* K$_4$IBr$_3$ (Cmmm, #65): r2SCAN+rVV10 shifted to the HSE06 gap threshold energy for direct absorption of 1 per micrometer 5.27 eV, computed absorption threshold measured from the band-gap energy 0.17 eV, threshold energy for direct absorption of 10 per micrometer 6.25 eV, direct-transition absorption coefficient α(589 nm) 0.00 per μm, theoretical maximum power conversion efficiency of a 0.5 μm thick solar cell from direct absorption 0.0 %
* C$_{14}$H$_{28}$Al$_4$B$_2$Br$_{14}$N$_4$ (P$\bar{1}$, #2): r2SCAN+rVV10 shifted to the HSE06 gap threshold energy for direct absorption of 1 per micrometer 3.64 eV, computed absorption threshold measured from the band-gap energy 0.02 eV, threshold energy for direct absorption of 10 per micrometer 3.64 eV, direct-transition absorption coefficient α(589 nm) 0.00 per μm, theoretical maximum power conversion efficiency of a 0.5 μm thick solar cell from direct absorption 0.5 %
* RbKTeO$_3$ (P$\bar{3}$, #147): r2SCAN shifted to the HSE06 gap threshold energy for direct absorption of 1 per micrometer 4.93 eV, computed absorption threshold measured from the band-gap energy 0.18 eV, threshold energy for direct absorption of 10 per micrometer 5.04 eV, direct-transition absorption coefficient α(589 nm) 0.00 per μm, theoretical maximum power conversion efficiency of a 0.5 μm thick solar cell from direct absorption 0.0 %
* RbKCeF$_6$ (P$\bar{3}$1c, #163): r2SCAN shifted to the HSE06 gap threshold energy for direct absorption of 1 per micrometer 5.83 eV, computed absorption threshold measured from the band-gap energy 0.28 eV, threshold energy for direct absorption of 10 per micrometer 6.01 eV, direct-transition absorption coefficient α(589 nm) 0.00 per μm, theoretical maximum power conversion efficiency of a 0.5 μm thick solar cell from direct absorption 0.0 %
* Ca7SiN6 (Pbcn): r2SCAN shifted to the HSE06 gap threshold energy for direct absorption of 1 per micrometer 3.19 eV, computed absorption threshold measured from the band-gap energy 0.31 eV, threshold energy for direct absorption of 10 per micrometer 3.77 eV, direct-transition absorption coefficient α(589 nm) 0.00 per μm, theoretical maximum power conversion efficiency of a 0.5 μm thick solar cell from direct absorption 3.4 %
* Cs$_2$LiPO$_4$ (Cmc2$_1$, #36): r2SCAN shifted to the HSE06 gap threshold energy for direct absorption of 1 per micrometer 7.09 eV, computed absorption threshold measured from the band-gap energy 0.80 eV, threshold energy for direct absorption of 10 per micrometer 7.32 eV, direct-transition absorption coefficient α(589 nm) 0.00 per μm, theoretical maximum power conversion efficiency of a 0.5 μm thick solar cell from direct absorption 0.0 %
* Cs$_3$LaAc$_2$O$_6$ (C2/m, #12): r2SCAN shifted to the HSE06 gap threshold energy for direct absorption of 1 per micrometer 4.10 eV, computed absorption threshold measured from the band-gap energy 0.29 eV, threshold energy for direct absorption of 10 per micrometer 5.57 eV, direct-transition absorption coefficient α(589 nm) 0.00 per μm, theoretical maximum power conversion efficiency of a 0.5 μm thick solar cell from direct absorption 0.0 %
* YBi$_2$FeO$_6$ (R3, #146): r2SCAN+U shifted to the HSE06 gap threshold energy for direct absorption of 1 per micrometer 3.70 eV, computed absorption threshold measured from the band-gap energy 0.10 eV, threshold energy for direct absorption of 10 per micrometer 3.78 eV, direct-transition absorption coefficient α(589 nm) 0.00 per μm, theoretical maximum power conversion efficiency of a 0.5 μm thick solar cell from direct absorption 0.5 %
* PbInI2Cl (Cmcm): r2SCAN+rVV10 shifted to the HSE06 gap threshold energy for direct absorption of 1 per micrometer 2.91 eV, computed absorption threshold measured from the band-gap energy 0.17 eV, threshold energy for direct absorption of 10 per micrometer 3.32 eV, direct-transition absorption coefficient α(589 nm) 0.00 per μm, theoretical maximum power conversion efficiency of a 0.5 μm thick solar cell from direct absorption 5.6 %
* BaPaUO6 (P-31c): r2SCAN shifted to the HSE06 gap threshold energy for direct absorption of 1 per micrometer 3.84 eV, computed absorption threshold measured from the band-gap energy 0.25 eV, threshold energy for direct absorption of 10 per micrometer 6.07 eV, direct-transition absorption coefficient α(589 nm) 0.00 per μm, theoretical maximum power conversion efficiency of a 0.5 μm thick solar cell from direct absorption 0.3 %
* KBaHI$_2$ (P4/nmm, #129): r2SCAN+rVV10 shifted to the HSE06 gap threshold energy for direct absorption of 1 per micrometer 4.75 eV, computed absorption threshold measured from the band-gap energy 0.69 eV, threshold energy for direct absorption of 10 per micrometer 5.34 eV, direct-transition absorption coefficient α(589 nm) 0.00 per μm, theoretical maximum power conversion efficiency of a 0.5 μm thick solar cell from direct absorption 0.0 %
* Rb2ThS3 (C2/m): r2SCAN+rVV10 shifted to the HSE06 gap threshold energy for direct absorption of 1 per micrometer 4.08 eV, computed absorption threshold measured from the band-gap energy 0.25 eV, threshold energy for direct absorption of 10 per micrometer 4.23 eV, direct-transition absorption coefficient α(589 nm) 0.00 per μm, theoretical maximum power conversion efficiency of a 0.5 μm thick solar cell from direct absorption 0.0 %
* Ti2VCl6 (C2/m): r2SCAN+U+rVV10 shifted to the HSE06 gap threshold energy for direct absorption of 1 per micrometer 2.78 eV, computed absorption threshold measured from the band-gap energy 0.12 eV, threshold energy for direct absorption of 10 per micrometer 2.84 eV, direct-transition absorption coefficient α(589 nm) 0.00 per μm, theoretical maximum power conversion efficiency of a 0.5 μm thick solar cell from direct absorption 5.8 %
* BaBAsO5 (P3121): r2SCAN shifted to the HSE06 gap threshold energy for direct absorption of 1 per micrometer 6.56 eV, computed absorption threshold measured from the band-gap energy 0.74 eV, threshold energy for direct absorption of 10 per micrometer 7.30 eV, direct-transition absorption coefficient α(589 nm) 0.00 per μm, theoretical maximum power conversion efficiency of a 0.5 μm thick solar cell from direct absorption 0.0 %
* La$_3$YTi$_4$O$_{14}$ (R$\bar{3}$m, #166): r2SCAN shifted to the HSE06 gap threshold energy for direct absorption of 1 per micrometer 4.49 eV, computed absorption threshold measured from the band-gap energy 0.02 eV, threshold energy for direct absorption of 10 per micrometer 4.71 eV, direct-transition absorption coefficient α(589 nm) 0.00 per μm, theoretical maximum power conversion efficiency of a 0.5 μm thick solar cell from direct absorption 0.0 %
* TlLaSiSe$_4$ (P2$_1$, #4): r2SCAN+rVV10 shifted to the HSE06 gap threshold energy for direct absorption of 1 per micrometer 3.06 eV, computed absorption threshold measured from the band-gap energy 0.30 eV, threshold energy for direct absorption of 10 per micrometer 3.56 eV, direct-transition absorption coefficient α(589 nm) 0.00 per μm, theoretical maximum power conversion efficiency of a 0.5 μm thick solar cell from direct absorption 3.9 %
* Bi$_2$TiO$_5$ (C2/c, #15): r2SCAN shifted to the HSE06 gap+SOC threshold energy for direct absorption of 1 per micrometer 3.66 eV, computed absorption threshold measured from the band-gap energy 0.04 eV, threshold energy for direct absorption of 10 per micrometer 3.92 eV, direct-transition absorption coefficient α(589 nm) 0.00 per μm, theoretical maximum power conversion efficiency of a 0.5 μm thick solar cell from direct absorption 0.6 %
* Li5CuO2S (P4/mmm): r2SCAN shifted to the HSE06 gap threshold energy for direct absorption of 1 per micrometer 4.04 eV, computed absorption threshold measured from the band-gap energy 0.37 eV, threshold energy for direct absorption of 10 per micrometer 4.50 eV, direct-transition absorption coefficient α(589 nm) 0.00 per μm, theoretical maximum power conversion efficiency of a 0.5 μm thick solar cell from direct absorption 0.1 %
* Rb$_6$HCl$_5$ (C2/m, #12): r2SCAN+rVV10 shifted to the HSE06 gap threshold energy for direct absorption of 1 per micrometer 4.89 eV, computed absorption threshold measured from the band-gap energy 0.15 eV, threshold energy for direct absorption of 10 per micrometer 5.21 eV, direct-transition absorption coefficient α(589 nm) 0.00 per μm, theoretical maximum power conversion efficiency of a 0.5 μm thick solar cell from direct absorption 0.0 %
* weberite-type Ag$_2$NiCrF$_7$: r2SCAN+U shifted to the HSE06 gap threshold energy for direct absorption of 1 per micrometer 4.38 eV, computed absorption threshold measured from the band-gap energy 0.85 eV, threshold energy for direct absorption of 10 per micrometer 6.07 eV, direct-transition absorption coefficient α(589 nm) 0.00 per μm, theoretical maximum power conversion efficiency of a 0.5 μm thick solar cell from direct absorption 0.0 %
* Ba$_3$Sn$_2$O$_7$ (Cmmm, #65): r2SCAN+rVV10 shifted to the HSE06 gap threshold energy for direct absorption of 1 per micrometer 3.86 eV, computed absorption threshold measured from the band-gap energy 0.35 eV, threshold energy for direct absorption of 10 per micrometer 5.56 eV, direct-transition absorption coefficient α(589 nm) 0.00 per μm, theoretical maximum power conversion efficiency of a 0.5 μm thick solar cell from direct absorption 0.3 %
* Cs$_3$HS$_2$O$_8$ (C2/m, #12): r2SCAN shifted to the HSE06 gap threshold energy for direct absorption of 1 per micrometer 8.20 eV, computed absorption threshold measured from the band-gap energy 0.96 eV, threshold energy for direct absorption of 10 per micrometer 8.73 eV, direct-transition absorption coefficient α(589 nm) 0.00 per μm, theoretical maximum power conversion efficiency of a 0.5 μm thick solar cell from direct absorption 0.0 %
* C2H10CeCl3O3 (P-1, no. 2): r2SCAN+rVV10 shifted to the HSE06 gap threshold energy for direct absorption of 1 per micrometer 4.71 eV, computed absorption threshold measured from the band-gap energy 0.04 eV, threshold energy for direct absorption of 10 per micrometer 8.22 eV, direct-transition absorption coefficient α(589 nm) 0.00 per μm, theoretical maximum power conversion efficiency of a 0.5 μm thick solar cell from direct absorption 0.0 %
* La2WO6 (Pmn21): r2SCAN shifted to the HSE06 gap threshold energy for direct absorption of 1 per micrometer 4.51 eV, computed absorption threshold measured from the band-gap energy 0.15 eV, threshold energy for direct absorption of 10 per micrometer 5.13 eV, direct-transition absorption coefficient α(589 nm) 0.00 per μm, theoretical maximum power conversion efficiency of a 0.5 μm thick solar cell from direct absorption 0.0 %